* Ir2S4Zn (space group Fd-3m): HSE06 calculated minimum direct band gap 2.13 eV, calculated fundamental gap including spin–orbit effects 2.13 eV, calculated direct band gap with SOC 2.13 eV
* FrK5Cl6 (space group C2/m): HSE06 calculated minimum direct band gap 6.25 eV, calculated fundamental gap including spin–orbit effects 6.12 eV, calculated direct band gap with SOC 6.12 eV